First-principles data

## GaN, Ca$_{\mathrm{Ga}}$-H$_{\mathrm{i}}$ complex, charge +1, spin 1/2, about C1 symmetry, nucleus: N with 4 Ga at 1.92 to 1.96 Å, 2.92 Å from the atom with the most spin
HSE06 results
isotropic ¹⁴N hfcc: 3.51 MHz
axial part b of the ¹⁴N hyperfine interaction (A∥ = a$_{iso}$ + 2b): 3.73 MHz
e²Qq/h (¹⁴N): 0.36 MHz
quadrupolar asymmetry parameter η$_Q$: 0.35
net unpaired spin inside the atomic Voronoi polyhedron: 0.066 electrons
atomic s spin population ρ$_s$ (PAW sphere): 0.002 electrons

## AlN, point defect Os$_{\mathrm{Al}}$, charge -1, spin 1, about C3v symmetry, nucleus: N with 4 Al at 1.88 to 1.90 Å, 3.61 Å from the atom with the most spin, mean of 3 alike
PBEsol on HSE06 geometries results
isotropic ¹⁴N hfcc: 1.33 MHz
axial part b of the ¹⁴N hyperfine interaction (A∥ = a$_{iso}$ + 2b): 0.23 MHz
e²Qq/h (¹⁴N): -0.12 MHz
net unpaired spin inside the atomic Voronoi polyhedron: 0.013 electrons

## β-Si$_3$N$_4$, Ge$_{\mathrm{Si}}$-Mg$_{\mathrm{Si}}$ complex, charge -1, spin 1/2, about Cs symmetry, nucleus: N with 3 Si at 1.74 to 1.77 Å, 2.85 Å from the atom with the most spin, mean of 2 alike
r2SCAN on HSE06 geometries results
remark: in a test radical the isotropic part was over 25% off the all-electron value
isotropic ¹⁴N hfcc: 7.53 MHz
axial part b of the ¹⁴N hyperfine interaction (A∥ = a$_{iso}$ + 2b): 4.96 MHz

## cassiterite (SnO$_2$), N$_{\mathrm{O}}$-N$_{\mathrm{O}}$ complex, charge -1, spin 1/2, about Cs symmetry, nucleus: N with 3 Sn at 2.10 to 2.11 Å, part of the defect and with the most spin
PBEsol on HSE06 geometries results
isotropic ¹⁴N hfcc: 20.3 MHz
axial part b of the ¹⁴N hyperfine interaction (A∥ = a$_{iso}$ + 2b): 32.3 MHz
e²Qq/h (¹⁴N): 2.41 MHz
net unpaired spin inside the atomic Voronoi polyhedron: 0.733 electrons

## zinc-blende BN, point defect Ni$_{\mathrm{B}}$, charge +1, spin 1, about Cs symmetry, nucleus: N with 3 B at 1.55 to 1.56 Å and 1 Ni at 1.77 Å, 1.77 Å from the atom with the most spin
PBEsol on HSE06 geometries results
isotropic ¹⁴N hfcc: 1.14 MHz
axial part b of the ¹⁴N hyperfine interaction (A∥ = a$_{iso}$ + 2b): -0.95 MHz
e²Qq/h (¹⁴N): 2.32 MHz
net unpaired spin inside the atomic Voronoi polyhedron: 0.043 electrons

## alpha-Al$_2$O$_3$, N$_{\mathrm{O}}$-Cu$_{\mathrm{i}}$ complex, charge +2, spin 1, about C1 symmetry, nucleus: N with 4 Al at 1.90 to 2.03 Å and 1 Cu at 1.94 Å, part of the defect, 1.94 Å from the atom with the most spin
r2SCAN on HSE06 geometries results
remark: in a test radical the isotropic part was over 25% off the all-electron value
isotropic ¹⁴N hfcc: 11.2 MHz
axial part b of the ¹⁴N hyperfine interaction (A∥ = a$_{iso}$ + 2b): 10.5 MHz

## beta-Ga2O3 [C2/m], N on O's site next to Zn on Ga's site, charge +2, spin 1, on the Ga site with 4 O at a mean 1.84 Å and the O site with 3 Ga at a mean 1.91 Å, about C1 symmetry, nucleus: N with 1 O at 1.27 Å and 1 Zn at 2.20 Å, part of the defect and with the most spin
DD-PBE0 on HSE06 geometries results
remark: the ground state is unsure
isotropic ¹⁴N hfcc: 23.6 MHz
axial part b of the ¹⁴N hyperfine interaction (A∥ = a$_{iso}$ + 2b): -19.2 MHz
e²Qq/h (¹⁴N): 1.98 MHz
net unpaired spin inside the atomic Voronoi polyhedron: 1.330 electrons

## wurtzite ZnO [P63mc], N on O's site next to Na on Zn's site, charge -1, spin 1/2, about C3v symmetry, nucleus: N with 3 Zn at 1.93 Å and 1 Na at 2.30 Å, part of the defect and with the most spin
PBEsol on HSE06 geometries results
isotropic ¹⁴N hfcc: 20.9 MHz
axial part b of the ¹⁴N hyperfine interaction (A∥ = a$_{iso}$ + 2b): 34.1 MHz
e²Qq/h (¹⁴N): 4.34 MHz
net unpaired spin inside the atomic Voronoi polyhedron: 0.756 electrons

## sinoite (Si$_2$N$_2$O), Al$_{\mathrm{Si}}$-N$_{\mathrm{O}}$ complex, charge 0, spin 1, about C1 symmetry, nucleus: N with 3 Si at 1.69 to 1.74 Å, 2.74 Å from the atom with the most spin
HSE06 results
isotropic ¹⁴N hfcc: 0.90 MHz
axial part b of the ¹⁴N hyperfine interaction (A∥ = a$_{iso}$ + 2b): 1.45 MHz
e²Qq/h (¹⁴N): -1.84 MHz
quadrupolar asymmetry parameter η$_Q$: 0.03
net unpaired spin inside the atomic Voronoi polyhedron: 0.046 electrons
atomic s spin population ρ$_s$ (PAW sphere): 0.001 electrons

## alpha-quartz GeO$_2$ [P3$_1$21], Al$_{\mathrm{Ge}}$-N$_{\mathrm{O}}$ complex, charge 0, spin 1, about C1 symmetry, nucleus: N with 1 Ge at 1.88 Å and 1 Al at 1.97 Å, part of the defect and with the most spin
HSE06 results
isotropic ¹⁴N hfcc: 23.9 MHz
axial part b of the ¹⁴N hyperfine interaction (A∥ = a$_{iso}$ + 2b): -22.1 MHz
e²Qq/h (¹⁴N): -4.27 MHz
quadrupolar asymmetry parameter η$_Q$: 0.02
net unpaired spin inside the atomic Voronoi polyhedron: 1.836 electrons
atomic s spin population ρ$_s$ (PAW sphere): 0.041 electrons